compound, system, theory, remark, "segregation energy at the most favorable segregation site, referenced to the lowest-energy bulk Rh site (negative means segregation is favorable) [eV]"
Mn-decorated Σ7(321)/[-111] STGB in fcc-Rh, number of solute atoms per unit GB area = 1.23 nm⁻², r2SCAN, this method missed its lab check, -0.07